DFT results

Within r2SCAN + SOC, electrons in CdAlAsSe (R3m) is found to have a peak relaxation-time-normalized power factor at 300 K of 1.4 ×10¹⁰ W/(m K² s), a peak relaxation-time-normalized power factor at 600 K of 3.8 ×10¹⁰ W/(m K² s) and a peak relaxation-time-normalized power factor at 900 K of 8.2 ×10¹⁰ W/(m K² s). Ge₃As₂Te₆ (R3m) was studied in r2SCAN + SOC (remark: The undoped crystal's own electrons and holes change the coefficient by 10 μV/K or more up to 10²⁰ per cm³ at 300 K, up to 10²⁰ at 600 K and up to 10²⁰ at 900 K, and the second set's often at heavier doping and lower temperature too. Those values hang on the overlap, and on giving electrons and holes the same relaxation time. r2SCAN can close a real gap. HSE06 gives these bands no gap), where its relaxation-time-normalized electrical conductivity of the undoped crystal at 300 K equals 21 ×10¹⁸ per Ω m s, its relaxation-time-normalized electrical conductivity of the undoped crystal at 600 K equals 25 ×10¹⁸ per Ω m s and its relaxation-time-normalized electrical conductivity of the undoped crystal at 900 K equals 29 ×10¹⁸ per Ω m s.